Calculated properties

At the DFT-r2SCAN level, monoclinic copper germanium sulphide in Cc (remark: signs depend on the cell's orientation) shows a piezoelectric strain coefficient d$_{11}$ of 1.2 pC/N, a piezoelectric strain coefficient d$_{12}$ of -0.5 pC/N, a piezoelectric strain coefficient d$_{13}$ of -0.4 pC/N, a piezoelectric strain coefficient d$_{15}$ of -0.2 pC/N, a piezoelectric strain coefficient d$_{24}$ of -0.2 pC/N and a piezoelectric strain coefficient d$_{26}$ of -0.7 pC/N.